- amorphous oxide of In and Zn in the atomic ratio 1:3, Zn atom (bonded to 4 O; 3.82 Å from the defect) at an O vacancy holding two H (charge 0; as two H on metals; the missing O was bonded to 2 In and 2 Zn; nearest metals Zn at 1.9 Å, Zn at 2.3 Å, In at 2.4 Å, In at 2.6 Å and Zn at 2.7 Å): r²SCAN (remark: not checked against measurements; a learned potential made the glass; includes a lasting rearrangement of the glass; with the core hole its sign may differ) Zn 1s XPS binding energy shift (initial-state approximation) referenced to the mean of all Zn sites in the defect-free film 0.05 eV, initial-state ΔBE(Zn 1s) vs. the same atom without the defect 0.01 eV
- gaseous FeI2(CO)⁺, quartet, rearranged, cation of: carbonyldiiodoiron: ωB97M-V//ωB97X-D3(BJ) (remark: spin-contaminated) electronic energy of the S = 5/2 state relative to the S = 3/2 state 0.16 eV